Calculated properties

compound  theory  remark  migration barrier in the easiest direction minus the bulk's [eV]  migration barrier in the easiest direction minus the bulk's, plus the segregation energy [eV]
diffusion of the pair of substitutional Al and a vacancy on Ta sites along the (11-21) twin boundary in WC-type TaN  r²SCAN  not checked against measurements; not relaxed in its magnetic state  -0.27  -2.44